Computed values

thermal ALD of Ir on Ir(211) using CpIr(1,3-butadiene) and CH3OH, doses: 10 Pa for 2 s then 100 Pa for 10 s, with 5 s purges
functional: a mean-field microkinetic model on rev-vdW-DF2 (worse than guessing on published processes)
remark: this model missed its lab check; every site acts as a step edge in the model; the precursor already loosens a ligand as it lands; the model has no sink for the precursor's carbon, so any that stays limits growth; no growth of Ir, with solid C favoured; that may be false, as this functional puts deposition too far uphill; not yet steady
net Ir growth per cycle (200 °C): 0.00 atoms/nm²